DFT results

DFT (r2SCAN) run on PtAg7 intermetallic in Fm-3m finished: formation energy per atom = -0.03 eV per atom